a theta-Al$_{2}$O$_{3}$ (001) slab model (space group C2/m, 2 cation layers, no substrate) (Miller indices referred to a 11.8 × 2.9 × 5.6 Å cell, clean surface) was studied in r²SCAN on r²SCAN+rVV10 geometries (remark: not checked against measurements), where its energy of the crystal that it was cut from relative to the bulk α (corundum, R-3c) phase equals 54.6 meV per cation.